Calculations on gold at a substitutional site next to tin at a substitutional site in Si (charge +1, spin 1, about C3v symmetry, nucleus: Si with 4 Si at 2.35 to 2.36 Å, 7.72 Å from the atom with the most spin, mean of 6 alike) with DD-PBE0 on HSE06 geometries (remark: the ground state is unsure; the isotropic part lacks core polarization) yield an isotropic ²⁹Si hyperfine coupling a of -2.47 MHz and an axial ²⁹Si hyperfine coupling b (A∥ = a + 2b) of -1.05 MHz.

Calculations on substitutional zinc on the silicon site in zinc-blende SiC (3C polytype, charge 0, spin 1, about C3v symmetry, nucleus: Si with 4 C at 1.85 to 1.89 Å, 1.85 Å from the atom with the most spin, mean of 3 alike) with PBEsol on HSE06 geometries (remark: the isotropic part lacks core polarization) yield an isotropic ²⁹Si hyperfine coupling a of 7.07 MHz and an axial ²⁹Si hyperfine coupling b (A∥ = a + 2b) of 0.16 MHz.